DFT results

isolated neutral Os–Ir diatomic system, lowest electronic state found, spin-unrestricted
functional: scalar-relativistic r²SCAN
expectation value of S² at a separation of 1 Å: 8.76
expectation value of S² at a separation of 1.1 Å: 3.76
expectation value of S² at a separation of 1.2 Å: 3.76
expectation value of S² at a separation of 1.3 Å: 0.75
expectation value of S² at a separation of 1.4 Å: 0.76
expectation value of S² at a separation of 1.5 Å: 0.76